First-principles data

With mTASK, we obtain for Ge2LaO8Ta (space group I-4m2) (remark: doubtful) an orientationally averaged effective hole mass (harmonic average) of 0.803 m₀.